DFT results

Formula & Space group & Case & Method & Remark & Result \\
\hline
BAs & F-43m & cleavage on the (111) plane, cut between atomic planes 2.07 Å apart, with B outermost on one side and As on the other, reconstructed in a cell of 3.38 × 5.86 Å & HSE06 on r2SCAN geometries & not checked against measurements; may depend on the slab's thickness & relaxed work of separation W$_{sep}$ for the lowest-energy structure found with r2SCAN (both surfaces combined) 3.82 J/m² \\
InP & F-43m, #216 & mode I cleavage on (111), stepped cleavage, 8.35 × 8.35 Å surface cell, γ = 60° & r2SCAN+rVV10 on r2SCAN geometries & not checked against measurements; may depend on the slab's thickness & relaxed work of separation W$_{sep}$ for the lowest-energy structure found with r2SCAN (both surfaces combined) 2.02 J/m² \\
LiO$_{3}$Ta & R3c, #161 & mode I cleavage on (10-11), corrugated cut in the LiNbO$_{3}$-type structure, halves interpenetrating by 0.60 Å, O the outermost species on both sides & r²SCAN & not checked against measurements; may depend on the slab's thickness; the slab may have begun to change phase, so it may depend on the thickness & relaxed W$_{sep}$ (1×1 cell, total for the two surfaces) 3.09 J/m² \\
Cu & Fm-3m, #225 & brittle cleavage along a (100) sheet of S solutes occupying Cu lattice sites, sulfur sheet concentration 3.92/nm², equivalent to 1 in every 4 primitive planar cells, neutral supercell, split at an interlayer distance of 1.79 Å & PBEsol on rescaled r2SCAN geometries & not checked against measurements & relaxed W$_{sep}$ (total for the two surfaces) 2.82 J/m² \\
CMo & P-6m2, #187 & mode I cleavage on (0001), WC-type, cleaved between atomic layers 1.41 Å apart to give Mo- and C-terminated surfaces & RPBE on rescaled r2SCAN geometries & not checked against measurements & relaxed W$_{sep}$ (1×1 cell, total for the two surfaces) 8.25 J/m²; sum of the unrelaxed surface energies of the two cleavage faces (γ$_{1}$ + γ$_{2}$) 10.26 J/m²; σ$_{max}$ of the rigid traction–separation curve (estimated at the r²SCAN peak position) 80.2 GPa \\
Al$_{3}$Zr & I4/mmm, #139 & mode I cleavage on (001), D0₂₃, asymmetric Al termination with 1 and 2 Al per surface cell on the two faces, cut spacing 2.14 Å & PBEsol on rescaled r2SCAN geometries & not checked against measurements; may be of another magnetic state & relaxed W$_{sep}$ (1×1 cell, total for the two surfaces) 3.50 J/m²; sum of the unrelaxed surface energies of the two cleavage faces (γ$_{1}$ + γ$_{2}$) 3.56 J/m²; σ$_{max}$ of the rigid traction–separation curve (estimated at the r²SCAN peak position) 21.1 GPa \\
Mo & Im-3m & cleavage through a sheet of W on Mo sites in the (100) plane, 2.52 W per nm² or 1 per 4 primitive cells of the plane, neutral cell, cut between atomic planes 1.58 Å apart & PBEsol on rescaled r2SCAN geometries & not checked against measurements; may be of another magnetic state & relaxed W$_{sep}$ (total for the two surfaces) 7.25 J/m² \\